DFT results

rev-vdW-DF2 gives Co(CO)3(NO)* dissociation to Co(CO)2(NO)* and CO* on the Si-terminated CoSi2(111) surface at a precoverage of 8.1 H nm⁻² (lateral cell area: 1.12 nm²) (remark: this method missed its lab check on clean surfaces' barriers; the layer rearranges into a lower form than its reference; counts from the reactant's rearranged layer; the top may be too high, as its layer is in a higher form than the reactant's) a barrier height from the adsorbed reactant to the transition state of 0.62 eV. DD-PBE0 on HSE06 geometries predicts that a Ti_Hf-Lu_Hf pair in monoclinic HfO2 (charge +2, spin 3/2, about C1 symmetry, nucleus: O with 2 Hf at 2.12 to 2.23 Å and 1 Lu at 2.29 Å, 5.08 Å from the atom with the most spin) has an isotropic part of the ¹⁷O hyperfine tensor of -14.4 MHz, a ¹⁷O dipolar hyperfine coupling T (A∥ = a_iso + 2T) of -38.8 MHz, a ¹⁷O quadrupole coupling constant of -13.5 MHz and a Voronoi atomic spin population ρ of 0.780 electrons. LDA on r2SCAN+rVV10 geometries predicts that an unsupported 6-cation-layer HfO2 (001) slab cleaved from the antipolar Pbca phase (bare surfaces, (hkl) referred to 10.0 × 5.2 × 5.0 Å, 1 La-for-Hf substitution and 1 H interstitial per 52 Å² cell, dopants in the outermost cation layer) (remark: the same calculation in r2SCAN+rVV10 missed its lab check; includes a rearrangement of a face with the dopants in the middle) has a segregation energy E_seg relative to the centre of the film (negative if favourable) of -2.344 eV per La. PBE0-D3(BJ)//ωB97X-D3(BJ) predicts that the gas-phase ion-pair formation e⁻ + Nb(iPr)Cl4 → Nb(iPr)Cl3⁺ + Cl⁻ + e⁻ (remark: not checked against measurements) has a thermochemical threshold at 0 K of 6.70 eV. rev-vdW-DF2 gives the reaction Al(N(CH3)2)2(Cp)* → Al(N(CH3)2)(Cp)* + N(CH3)2* on Al-terminated RuAl(100) (remark: this method missed its lab check; an adsorbate's ring lies on the surface, and has nearly left its metal) a barrier height from the adsorbed reactant to the transition state of 0.85 eV. r2SCAN meta-GGA gives boron hopping between interstitial positions in zinc blende CdTe in F-43m (path: the lowest for long-range travel, charge +3) (remark: not checked against measurements) a lowest principal value of the elastic dipole difference, saddle point minus orientation-averaged ground state (positive = expansive) of -7.4 eV, a ΔP_2 (ΔP_1 ≤ ΔP_2 ≤ ΔP_3), principal values of the saddle-point elastic dipole minus the orientation-averaged ground-state dipole, positive = expansive of -5.8 eV and a largest eigenvalue of ΔP_ij = P_ij(saddle) − ⟨P_ij(ground state)⟩ averaged over orientations (positive for lattice expansion) of -1.9 eV. r2SCAN ΔSCF on r2SCAN+rVV10 geometries gives a surface Ir atom (bonded to O and 9 Ir, and to Br of the adsorbate; 1.1 Å below the adsorbate-free surface's top heavy atom) beside intact adsorbed SiBr4 on Ir(111), with a quarter layer of O in fcc hollows (2×2) (coverage 0.98 per nm²) (remark: its lab check passed, but had no case like this; at best metastable, as a reacted form is lower) an Ir 4f7/2 binding energy (referenced to the Fermi level, calibrated to one measured line) of 60.75 eV, an Ir 4f7/2 binding energy shift relative to the substrate peak of -0.05 eV, a ΔBE_initial(Ir 4f7/2) vs. substrate peak of -0.08 eV and a screening component of the substrate-referenced iridium 4f7/2 binding-energy shift of 0.03 eV. r2SCAN+rVV10 predicts that the ligand transfer F* + SnCl2 → Cl* + SnFCl, which hands Cl to a top Li atom (originally bonded to 5 F) on LiF(100) (1.18 nm² cell) (remark: this method missed its lab check on barriers; no saddle was found; the product has a lower form) has an activation energy from the adsorbed state of 3.28 eV. r2SCAN meta-GGA predicts that a H_i-S_P pair in ZB InP (charge 0, C3v symmetry, atom: the defect's S, with 3 In as neighbours) (remark: the structure may be metastable in r2SCAN) has an Einstein frequency along the stiffest axis (all other atoms fixed) of 250 cm⁻¹, an Einstein-oscillator wavenumber ν̃_E for one atom vibrating along its second-stiffest axis in an otherwise rigid lattice of 249 cm⁻¹ and a lowest principal Einstein frequency of the atom with the rest of the lattice held fixed of 177 cm⁻¹. BEEF-vdW + harmonic transition-state theory on rescaled rev-vdW-DF2 geometries and vibrations gives outward H diffusion at ZrSi2(021) (Si-terminated) (axes c < a < b, 1.6 H atoms/nm², from its most stable site 2.58 to 5.16 Å deep to that up to 2.58 Å deep, no tunneling) (remark: not checked against measurements) a log10 of the rate coefficient in 1/s at 200 °C of 10.8, a log10 of the rate coefficient in 1/s at 300 °C of 11.3 and a log10 of the rate coefficient in 1/s at 400 °C of 11.5. r2SCAN on r2SCAN+rVV10 geometries gives a C atom (in C5H7O2; bonded to 3 H and C; one of 2 alike) of reacted acetylacetone (enol) (split into C5H7O2 (on Y) and H (on O)) on hydroxyl-terminated bixbyite Y2O3(111) with 3.1 bridging OH groups per square nanometer (adsorption density 0.52 nm⁻²) (remark: other products may be lower) a Bader atomic charge q(C) in the electronic ground state of -0.08 e, a Bader charge on C in the core-hole state, including the charge of the hole of -1.13 e, a screening electrons gained by the adsorbate with the core hole (Bader count, which overstates charge transfer) of 0.12 and a full span of initial-state C 1s XPS shifts within the set of like atoms (highest − lowest) of 0.07 eV. HSE06 on r2SCAN geometries predicts that an O atom (bonded to 2 Ga and 2 Zn at 1.90 to 2.05 Å) in amorphous 2:1:2 indium-gallium-zinc oxide (quenched structure 6, no defects) (remark: such values missed their lab check; a learned potential made the glass) has an oxygen-17 quadrupolar coupling C_Q of -2.42 MHz. r2SCAN ΔSCF on r2SCAN+rVV10 geometries gives a Ta atom (in C12H29N3Ta; bonded to 3 N, and to 2 O of the surface) of the adsorbed product of the step O-H* + Ta(NtBu)(NEt2)3 → O-Ta(NtBu)(NEt2)2* + HNEt2 on amorphous Ta2O5 surface at a coverage of 4.7 OH per nm² (adsorption density 0.79 nm⁻²) (remark: not checked against measurements; one small patch, and a learned potential made the glass; the surface is metastable, as it has a lower form; the product may have lower forms; less sure for a transition metal in a compound) a core-level Ta 4f7/2 binding-energy shift (relative to Ta bonded to 4 N in gaseous Ta(NtBu)(NEt2)3) of -0.49 eV, an initial-state part of the Ta 4f7/2 shift (relative to Ta bonded to 4 N in gaseous Ta(NtBu)(NEt2)3) of 0.29 eV and a final-state (screening) part of the Ta 4f7/2 shift (relative to Ta bonded to 4 N in gaseous Ta(NtBu)(NEt2)3) of -0.78 eV. optB88-vdW//rev-vdW-DF2 gives the reaction Sc(Me-amd)Cp2* → Sc(CH3NC(CH3)NCH2)Cp2* + H* on Al/Sc-terminated Al3Sc(111) precovered with 2.5 CH3CH(CH2)CH3 per nm² (2.03 nm² cell, Me-amd: N,N'-dimethylacetamidinate) (remark: the same calculation in rev-vdW-DF2 missed its lab check on clean surfaces' barriers) a barrier height from the adsorbed reactant to the transition state of 1.34 eV and an E_TS(covered) − E_TS(clean), both relative to the gas phase of -0.21 eV. r2SCAN+rVV10 predicts that the reaction Hf(OCH3)4* → Hf vacancy + Hf(OCH3)4(g) at a top Hf atom (originally bonded to 6 F; already out on the surface, 6.3 Å from its lattice site) on fluorinated monoclinic HfO2(-111), with 18.3 F per nm² (in a rebuilt form of the surface, 1.31 nm² cell) (remark: not checked against measurements; includes a rearrangement of the surface; the surface has many rebuilt forms, and lower ones may exist; the surface is metastable, as it has a lower form) has an E_des of the etch product of 3.87 eV. rev-vdW-DF2 gives the band of the C-C stretch of CH3 bonded to C (mixed with the rock of CH3 bonded to C; the higher in wavenumber of 2 such; 2 modes per cell) at the reacting site after the step AsH2C(CH3)3(g) → AsHC(CH3)3* + H* (at two bonded surface atoms (bare Al and bare As)) on clean AlAs(110) (1.4 nm² cell) (remark: not checked against measurements; the product may have lower forms) an infrared band strength per cell for out-of-plane polarisation of 0.6 km/mol.